- C11H6Cl2FN in P-1: r²SCAN+rVV10 electron density-of-states effective mass 3.9 m0, CB effective density of states at 300 K 1.9e+20 cm^-3, energy of the next conduction band above the lowest one 0.00 eV, mh 4.5 m0, valence-band density-of-states effective mass 5.7 m0, valence-band effective DOS at 300 K 3.4e+20 cm^-3
- Ba4P2S in Fd-3m: r²SCAN+rVV10 electron density-of-states effective mass 0.49 m0, CB effective density of states at 300 K 8.5e+18 cm^-3, energy of the next conduction band above the lowest one 0.45 eV, mh 5.4 m0, valence-band density-of-states effective mass 7.4 m0, valence-band effective DOS at 300 K 5e+20 cm^-3